{"formula": "tetragonal PbTe₄Zn₃", "sg": "No. 121", "xc": "PBEsol", "harmonic mean of the directional hole effective masses [m_0]": 0.522, "C11 [GPa]": 54.16, "C12 [GPa]": 36.29, "C13 [GPa]": 36.26, "C33 [GPa]": 50.48}